Calculated properties

According to hybrid DFT (HSE06), Nb4VC5 [C2/m] has a density of states within about 0.2 eV of the Fermi level of 0.301 states/eV per atom.
At the r²SCAN+SOC level, Sn_Zr in Hf4ZrC4N [R3m, #160] (1 out of 4) shows a density of states within about 0.4 eV of the Fermi level of 0.147 states/eV per atom.